First-principles data

We ran r2SCAN with independent particles and HSE06's gap, at long wavelengths on BiGeSbO6 in P312 (gap: HSE06, wavelength: 589, thickness: 500) and found that its index of refraction n(λ → ∞) at the independent-particle level is 2.09 and its static birefringence Δn (IPA) is 0.001.